Calculated properties

Task: estimate the r²SCAN with HSE06 band edges result for Cr on Cu's site in CuAuGa2O4 [P-6m2].
Answer: ε(+1/0) − Ev 0.78 eV and Ec − ε(+1/0) 0.71 eV

Q: What does HSE06 hybrid DFT give for Al(As) in orthorhombic As2SO6 [P2_12_12, No. 18] (remark: further charges may be stable)?
A: The ε(0/-1) − Ev is 3.89 eV, the Ec − ε(0/-1) is 1.91 eV, the ε(-1/-2) − Ev is 4.52 eV and the Ec − ε(-1/-2) is 1.27 eV.

Task: estimate the DD-RSH-CAM result for In(Pt) in cubic PtIn6Ge2O9 [Fm-3m, No. 225].
Answer: ε(0/-1) − Ev 2.09 eV and Ec − ε(0/-1) 0.75 eV

Q: What does r²SCAN with HSE06 band edges give for Sn(Sb) in half-Heusler NbFeSb?
A: The ε(0/-1) − Ev is 0.01 eV and the Ec − ε(0/-1) is 1.25 eV.

Q: What does DD-RSH-CAM give for Va(Zn) in rhombohedral MgZnTeSe [R3m, No. 160]?
A: The ε(+2/0) − Ev is 0.57 eV, the Ec − ε(+2/0) is 2.55 eV, the ε(0/-1) − Ev is 0.68 eV, the Ec − ε(0/-1) is 2.43 eV, the ε(-1/-2) − Ev is 1.26 eV and the Ec − ε(-1/-2) is 1.86 eV.

Q: What does r²SCAN with HSE06 band edges give for Ta(In) in bixbyite In2O3 (site 24d at 0.28 0 0.25) (remark: further charges may be stable; Its formation energy is below zero at every Fermi level, so either the crystal takes up this defect in bulk, or a competing phase that would limit it isn't listed)?
A: The ε(+2/+1) − Ev is 2.50 eV, the Ec − ε(+2/+1) is 0.10 eV and the Ec − ε(+1/0) is 0.03 eV.

Q: What does HSE06 hybrid DFT give for Fe(Ga) in tetragonal double perovskite Sr2GaSbO6?
A: The ε(+2/+1) − Ev is 0.07 eV, the Ec − ε(+2/+1) is 3.17 eV, the ε(+1/0) − Ev is 0.27 eV and the Ec − ε(+1/0) is 2.97 eV.

Task: estimate the r²SCAN with HSE06 band edges result for N(B) in w-BN [P6_3mc, No. 186].
Answer: ε(+2/+1) − Ev 1.31 eV, Ec − ε(+2/+1) 5.22 eV, ε(+1/0) − Ev 2.75 eV, Ec − ε(+1/0) 3.78 eV, ε(0/-1) − Ev 4.53 eV and Ec − ε(0/-1) 2.00 eV

Q: What does HSE06 hybrid DFT give for Mg(Sr) in tetragonal Sr2MgMoO6 [I4/m, No. 87]?
A: The ε(+2/0) − Ev is 0.92 eV and the Ec − ε(+2/0) is 2.63 eV.

Task: estimate the r²SCAN+rVV10 with HSE06 band edges result for Va(S) in tungstenite (WS2) [P6_3/mmc, No. 194].
Answer: ε(0/-1) − Ev 1.16 eV and Ec − ε(0/-1) 0.42 eV

Q: What does r²SCAN with HSE06 band edges give for Mo(Al) in AlN?
A: The ε(+3/+2) − Ev is 1.26 eV, the Ec − ε(+3/+2) is 4.34 eV, the ε(+2/+1) − Ev is 1.82 eV, the Ec − ε(+2/+1) is 3.78 eV, the ε(+1/0) − Ev is 3.98 eV and the Ec − ε(+1/0) is 1.62 eV.

Task: estimate the r2SCAN meta-GGA result for the Sc(Si)–O(i) center in 4H-SiC [P6_3mc, No. 186] (remark: at or just beyond a band edge in HSE06).
Answer: ε(+2/+1) − Ev -0.38 eV